formula, system, method, minimum Ru-Ru bond length between adsorbate and surface [Å], "shortest interfacial C–Ru bond, adsorbate C to surface Ru [Å]", "shortest interfacial O–Ru bond, adsorbate O to surface Ru [Å]", longest C-C bond length in the adsorbate [Å], longest C-O bond length in the adsorbate [Å], longest Ru-O bond length in the adsorbate [Å]
Ru(acac)2(CO) adsorbed on Ru(10-15), acac: acetylacetonate, rev-vdW-DF2, 2.58, 2.04, 1.97, 1.51, 1.35, 2.20